DFT results

* the gas-phase dissociation SnMe3(OPh) → SnMe2(OPh) + CH3: ωB97M-V//ωB97X-D3(BJ) (remark: not checked against measurements) BDE(0 K) 2.95 eV
* reaction H2* → 2 H* on Si-terminated TiSi(210) (axes b < c < a): RPBE//rev-vdW-DF2 (remark: not checked against measurements) Δ$_r$E for separately adsorbed species 0.01 eV
* Zn(C$_2$H$_5$)* + MoO$_2$Br$_2$* → Zn(C$_2$H$_5$)Br* + MoO$_2$Br* on Mo(110): harmonic transition-state theory on rev-vdW-DF2 (remark: this method missed its lab check on barriers; only an estimate, as no saddle converged; a reactant or product has no intact minimum) log₁₀(k$_1$/s⁻¹), forward step, per site with θ = 1 for each adsorbed reactant, T = 200 °C -1.3, log₁₀(k$_1$/s⁻¹), forward step, per site with θ = 1 for each adsorbed reactant, T = 300 °C 1.0, log₁₀(k$_1$/s⁻¹), forward step, per site with θ = 1 for each adsorbed reactant, T = 400 °C 2.7
* thermal atomic layer deposition of Rh on the (111) face of rhodium from (η4-buta-1,3-diene)(η5-cyclopentadienyl)rhodium(I) and then (CH$_3$)$_3$CNH$_2$, doses: 10 Pa for 2 s then 100 Pa for 10 s, with 5 s purges: a mean-field microkinetic model on r2SCAN+rVV10//rev-vdW-DF2 (worse than guessing on published processes) (remark: this model missed its lab check; the precursor already loosens a ligand as it lands; the model has no sink for the precursor's carbon, so any that stays limits growth; the slab's lower magnetic state isn't used; no growth of Rh, with solid C favoured; that may be false, as this functional puts deposition too far uphill) net Rh loading per cycle at T = 100 °C 0.00 atoms/nm², net Rh loading per cycle at T = 200 °C 0.00 atoms/nm², net Rh loading per cycle at T = 300 °C 0.00 atoms/nm²
* Si dangling bond back-bonded to three O atoms near the Si(001)/SiO$_2$ interface, model 2, 2.6 Å into the amorphous SiO2 from interface 1, total charge 0, reaction: among the atoms of Si• + HCl, a step that breaks H-Cl and Si-H and forms Si-H and Si-Cl: DFT (r2SCAN) (remark: one path at one site in one model; not checked against measurements) energy change from the isolated neutral dangling bond and gaseous HCl to the initial state -0.58 eV, final-state energy relative to the isolated neutral dangling bond and gas-phase HCl -0.07 eV, total-energy change from separated reactants to separated products -0.02 eV
* gas-phase reaction WF4Cl2 → WF4Cl + Cl: a collision-limit estimate on ωB97M-V//PBE0-D3(BJ) (remark: not checked against measurements) log10 of an upper bound on the high-pressure rate constant in s⁻¹ at 200 °C -11.6, log10 of an upper bound on the high-pressure rate constant in s⁻¹ at 300 °C -6.5, log10 of an upper bound on the high-pressure rate constant in s⁻¹ at 400 °C -2.8
* gas-phase reaction CH4 → CH3 + H: r2SCAN+rVV10//PBE0-D3(BJ) reaction enthalpy Δ$_r$H at T = 298 K 419.1 kJ/mol
* [Sr(C$_5$H$_7$O$_2$)(H$_2$O)$_6$]⁺(aq), dodecahedral, singlet, ligand bound by 2 carbonyl O; ligand, in any protonation state: acetylacetonate: ωB97M-V/SMD//B3LYP-D4 with no outer waters HOMO energy -8.457 eV, energy of the lowest unoccupied molecular orbital (which may be diffuse) 0.349 eV, ΔG$_{solv}$ (implicit solvent) -307.1 kJ/mol, electric dipole moment with respect to the center of mass 13.54 D
* Au$_2$Ga (#36), geometry optimized at the r²SCAN level, axis convention a < c < b: PBEsol + Boltzmann transport with a constant relaxation time (remark: the same calculation in r2SCAN missed its lab check on Hall coefficients for a constant mean free path) 295 K ordinary Hall coeff. (low field, B along a, − for electrons, + for holes) -3.37 ×10⁻¹⁰ m³/C, initial slope dρ_H/dB of the ordinary Hall resistivity for B ∥ b at 295 K (negative if electron-like) 2.23 ×10⁻¹⁰ m³/C, low-field ordinary Hall coefficient R$_H$ at 295 K for B ∥ c 5.41 ×10⁻¹⁰ m³/C, ordinary ⟨R$_H$⟩ (295 K, B → 0, orientation average) 1.43 ×10⁻¹⁰ m³/C
* shorted MIM structure with VN(001) plates and a (001)-oriented P4mm BaTiO$_3$ insulator, 17 cation planes thick, ending in BaO, rock-salt VN strained to fit the film, abrupt single-domain model: HSE06 band edges on the r2SCAN+rVV10 line-up (remark: this method missed its lab check; carriers spilled into the film in r2SCAN+rVV10, so barriers and fields reflect a pinned band edge, not the interface) electron SBH at the interface on the tail side of the polarization vector -0.03 eV, electron barrier height for polarization directed toward the interface 0.44 eV, Φ$_p$ (P pointing away from the interface) 3.37 eV, hole SBH at the interface on the head side of the polarization vector 2.90 eV
* a 4-atom Cu cluster on Pt(111), unreacted with the surface: r2SCAN+rVV10 (remark: this method missed its lab check; the program warned about an electronic state) energy of the heaped or upright form less the flat-lying form 0.89 eV
* bare W(110), reaction MoCl5 → MoCl5* (between the inhibitors) at a full inhibitor layer of hexanethiol (bound by HexSH → C6H13S* + ½ H2; 6.1 per nm²), less one molecule per cell,, 1.48 nm² cell: r2SCAN+rVV10 (remark: not checked against measurements; the inhibitors move aside, over an unknown barrier; the reference layer relaxed to a lower form) reaction energy with the products still adsorbed, referenced to the separated reactants -3.87 eV